First-principles data

the gas-phase dissociative electron attachment e⁻ + SiPh(OMe)3 → SiPh(OMe)2⁻ + OCH3 was studied in r2SCAN-D4//ωB97X-D3(BJ) (remark: not checked against measurements), where its thermochemical threshold at 0 K equals 3.60 eV.
Within DD-r2SCAN, a Zn substitutional on Si (Zn(Si)) in sinoite (Si2N2O) (net spin 1 μB at charge -1 and 0 μB at charge -2) (remark: such values missed their lab check) is found to have an emission bandwidth at 0 K for electron capture by a center of charge -1 of 0.67 eV and a full width at half maximum of the emission band at 0 K for hole capture at charge -2 of 0.61 eV.
The band of the symmetric C-H stretch of CH3 bonded to Si (3 modes per cell) at the reacting site after the step O-H* + SiMe3Cl → O-SiMe3* + HCl on a-SiO2 terminated by OH at an areal density of 4.1 nm⁻² (1.5 nm² cell) was studied in rev-vdW-DF2 (remark: one small patch, and a learned potential made the glass; the product may have lower forms), where its average bond length for the stretching mode equals 1.103 angstrom.
Within PBEsol, monoclinic HfO2, space group P21/c, with Ti substituted on 6.25% of the cation sublattice (clamped to the polar phase's (111) plane at +1% biaxial strain, in its own lowest orientation, one quasi-random Hf30Ti2O64 cell) (remark: not checked against measurements; the monoclinic phase is strongly distorted) is found to have a minimum pseudocubic lattice parameter of 5.043 angstrom, an intermediate pseudocubic lattice constant of 5.154 angstrom and a pseudocubic long-axis length of 5.405 angstrom.
Within r2SCAN+rVV10, interstitial N in alpha-SnO (space group P4/nmm) is found to have a d_min(N–Sn), q = -1 of 1.97 angstrom.
Within a collision-limit estimate on CCSD(T)//PBE0-D3(BJ), the gas-phase reaction Si(NMe2)3(OH) → Si(NMe2)2(OH) + NMe2 (remark: not checked against measurements) is found to have a log10 of the upper-bound first-order rate constant (s⁻¹) in the high-pressure limit at 200 °C of -25.9, a log10 of the upper-bound first-order rate constant (s⁻¹) in the high-pressure limit at 300 °C of -17.8 and a log10 of the upper-bound first-order rate constant (s⁻¹) in the high-pressure limit at 400 °C of -12.2.
Within r2SCAN, the (111) ISF in indium antimonide InSb (space group F-43m, cubic) (under 2% compressive biaxial strain in the plane) (remark: not checked against measurements) is found to have a planar fault energy of 27.1 mJ/m².
the Ta vacancy on the Si-terminated (211) surface of CuAl2-type Ta2Si (ideal cut) was studied in RPBE (remark: the same calculation in r2SCAN missed its lab check on pure metals' adatoms; another, rearranged cut of this plane is lower; this ideal face wouldn't be stable in equilibrium), where its energy barrier to migration parallel to [-111] equals 1.68 eV and its energy barrier to migration at right angles to [-111] equals 3.01 eV.